Calculated properties

hybrid DFT (HSE06) predicts that BiBr2Cl [C2/m] has a calculated least direct gap of 3.74 eV.
hybrid DFT (HSE06) predicts that Ca2MgWO6 (calcium magnesium tungstate) [R-3, #148] has a calculated least direct gap of 4.88 eV.
hybrid DFT (HSE06) gives SrAg2I4 [I422] a calculated least direct gap of 3.50 eV.
hybrid DFT (HSE06) gives CdBeSiO4 [I-4, #82] a calculated least direct gap of 5.38 eV.
hybrid DFT (HSE06) gives Sr2SiS3F2 [Pnma, #62] a calculated least direct gap of 4.58 eV.
DFT (r2SCAN) predicts that ZnIn2GeO6 [R3, #146] has a calculated least direct gap of 1.95 eV.
hybrid DFT (HSE06) predicts that ZnIn2I4 [P2_1, #4] has a calculated least direct gap of 2.97 eV and a calculated band gap with spin-orbit coupling of 2.89 eV.
DFT (r2SCAN) gives Sn2O3 (ditin trioxide) [R3m, #160] a calculated least direct gap of 2.94 eV.
hybrid DFT (HSE06) predicts that Sm3TaO7 [Ama2, #40] (remark: 4f levels left out) has a calculated least direct gap of 5.44 eV.
hybrid DFT (HSE06) gives RbGeAsI6 [R3, #146] a calculated least direct gap of 1.56 eV and a calculated band gap with spin-orbit coupling of 1.43 eV.
hybrid DFT (HSE06) predicts that NbNBr2 [P21/m] has a calculated least direct gap of 2.27 eV.
hybrid DFT (HSE06) predicts that TlYO2 [P6_3/mmc, #194] has a calculated least direct gap of 2.36 eV, a calculated band gap with spin-orbit coupling of 2.21 eV, a density of 8.01 g/cm³ and an energy above competing phases of 115 meV/atom.